r2SCAN+rVV10 gives intralayer S_i in freestanding 1L-WS$_2$ (2H, biaxial strain ε = +2%) (remark: the same atoms are lower as another defect; an unsure charge correction; such values missed their lab check) a transition level above valence band (0/-2) of 1.97 eV, a transition level below conduction band (0/-2) of -0.50 eV and a transition level relative to the vacuum level (0/-2) of -3.84 eV.

harmonic transition-state theory on optB88-vdW//rev-vdW-DF2 gives the reaction MoH2(cyclo[CCHCHCHCH])(Cp)* → MoH2(Cp)* + cyclo[CCHCHCHCH]* on Mo(321) (remark: the same calculation in rev-vdW-DF2 missed its lab check on barriers) a log10 of the forward rate constant in s⁻¹ (200 °C) of 8.5, a log10 of the forward rate constant in s⁻¹ (300 °C) of 9.3, a log10 of the forward rate constant in s⁻¹ (400 °C) of 9.9 and a log10 of the backward rate constant in s⁻¹ (300 °C, per site at unit coverages) of 4.7.

rev-vdW-DF2 gives SiCl2SiCl3 adsorbed on Si-terminated ZrSi2(021) (axes c < a < b) a shortest bond from adsorbate Cl to surface Zr of 2.92 Å, a shortest bond from adsorbate Si to surface Si of 2.32 Å, a longest Cl-Si bond length within the adsorbate of 2.15 Å and a Si-Si bond length within the adsorbate of 2.38 Å.

ωB97M-V//ωB97X-D3(BJ) gives the gas-phase dissociative ionization e⁻ + ReF2 → ReF⁺ + F + 2 e⁻ (remark: not checked against measurements) a thermochemical threshold energy at 0 K of 13.55 eV.

r2SCAN+rVV10 predicts that the reaction MoCl5 → MoCl4* + Cl* at a full inhibitor layer of hexanethiol (bound by HexSH + OH* → C6H13S* + H2O; 4.5 per nm²), less one molecule per cell, on a-Al$_2$O$_3$ (7.2 OH/nm²) (slab cell with a surface area of 1.11 nm²) (remark: not checked against measurements; in the adsorbed product the ligand only bridges to the surface; one patch of a glass that a learned potential made; the slab has a lower form) has a reaction energy (from the separated reactants to the adsorbed products) of -0.32 eV.

r2SCAN+rVV10 predicts that the reaction B-O + H2O → B-OH + H-O of one molecule with one B-O bond in BPSG with an atomic ratio B:P:Si = 3:2:14 (modeled as Si$_{28}$B$_6$P$_4$O$_{75}$) (at one 1.36 Å bond picked for a low transition state, with the attacked B bonded to 3 O, and the leaving O to 1 B and 1 Si at an angle of 160° to the bond, before the molecule comes) (remark: the glass is a bond-switching model) has a Bader charge of the attacked B of 2.44 e and a Bader charge of the leaving O of -1.64 e.

r2SCAN predicts that the vacancy-mediated Mo self-diffusion jump in tetragonal Mo$_5$Si$_3$ (space group I4/mcm) (2.72 Å hop between equivalent Mo 16k sites, jump vector (0.2, -0.2, 0) in fractional coordinates) (remark: not checked against measurements) has an energy barrier of 2.38 eV.

scalar-relativistic Hartree-Fock gives an isolated pair of neutral Mn and Ge atoms (lowest electronic state found, classical scattering by the repulsive part of the potential, by centre-of-mass energy) (remark: not checked against measurements) a momentum-transfer cross section (at 100 eV) of 3.80 Å², a momentum-transfer cross section (at 300 eV) of 2.29 Å², a momentum-transfer cross section (at 1000 eV) of 1.15 Å² and a momentum-transfer cross section (at 3000 eV) of 0.587 Å².

detailed balance with unit sticking on optB88-vdW//rev-vdW-DF2 predicts that CH$_3$CH$_2$CH$_2$CH$_3$* on Co/Si-terminated CoSi(100) (remark: the same calculation in rev-vdW-DF2 missed its lab check on binding energies) has a log10 of the desorption rate constant in s⁻¹ (200 °C) of 9.2, a log10 of the desorption rate constant in s⁻¹ (300 °C) of 10.3 and a log10 of the desorption rate constant in s⁻¹ (400 °C) of 11.1.

transition-state theory on r2SCAN+rVV10 predicts that the reaction [C6H6N]* + Ru(PhEt)(Et-chd) → [C6H6N]Ru(PhEt)* + Et-chd (Ru(PhEt)(Et-chd) = (1-ethyl-1,4-cyclohexadiene)(ethylbenzene)ruthenium) at a full inhibitor layer of aniline (bound by aniline → C6H6N* + ½ H2; 4.5 per nm²) on pristine TiN(100) (in-plane cell area 1.78 nm², pressure of the gas 10 Pa) (remark: not checked against measurements; from a constrained structure, not a true saddle; its electronic state is in doubt; the final products' energy is unknown; with estimated vibrations) has a log10 of the net rate per site in s⁻¹, ignoring competing reactions (150 °C) of -69.4, a log10 of the net rate per site in s⁻¹, ignoring competing reactions (250 °C) of -56.4 and a log10 of the net rate per site in s⁻¹, ignoring competing reactions (350 °C) of -47.5.

scalar-relativistic Hartree-Fock gives an isolated pair of neutral Br and Pd atoms (lowest electronic state found, relative to the separate atoms) (remark: not checked against measurements) an interaction energy (2.2 Å apart) of -1.770 eV.

ωB97M(2)//PBE0-D3(BJ) predicts that the gas-phase reaction [In(vinyl)Cl2]2 → 2 In(vinyl)Cl2 (remark: not checked against measurements) has a dissociation enthalpy at 298 K of 126.6 kJ/mol.

PBE0-D3(BJ) predicts that gaseous BiH2Br has a dipole moment of 3.07 D, a HOMO energy of -7.59 eV, a calculated HOMO-LUMO gap of 5.53 eV, a zero-point energy of 34.3 kJ/mol, a standard entropy at 298 K of 299 J/(mol K) and a harmonic wavenumber of the strongest infrared band of 1825 cm-1.

HSE06 on r2SCAN geometries predicts that a Ga atom (bonded to 4 O; 3.89 Å from the defect) at an O vacancy (charge +2; the missing O was bonded to 2 In and 1 Zn; nearest metals In at 2.2 Å, In at 2.4 Å, Zn at 2.6 Å, Zn at 3.7 Å and Zn at 3.7 Å) in amorphous InGaZnO4 of low density (5.53 g/cm³) (remark: such values missed their lab check; a learned potential made the glass) has a quadrupole coupling C_Q of ⁷¹Ga of 27.2 MHz.

transition-state theory on r2SCAN+rVV10 predicts that MoF6 adsorbed on a full inhibitor layer of trimethoxy(propyl)silane (bound by Si(nPr)(OMe)3 + H* → SiC5H13O2* + CH4O; 2.8 per nm²), less one molecule per cell, on a-SiO$_2$ (4.1 OH/nm²) (in-plane cell area 1.45 nm², pressure of the gas 10 Pa) (remark: not checked against measurements; one patch of a glass that a learned potential made; the slab has a lower form; with estimated vibrations) has a log10 of the equilibrium fractional coverage by the intact molecule, ignoring reactions (400 °C) of -8.0.

scalar-relativistic LDA predicts that an isolated Mn⁰–Ba⁰ atom pair (lowest electronic state found, classical scattering, repulsive part of the potential, vs. center-of-mass energy) (remark: not checked against measurements) has a momentum-transfer cross section (at 100 eV) of 4.23 Å², a momentum-transfer cross section (at 300 eV) of 2.71 Å², a momentum-transfer cross section (at 1000 eV) of 1.49 Å² and a momentum-transfer cross section (at 3000 eV) of 0.791 Å².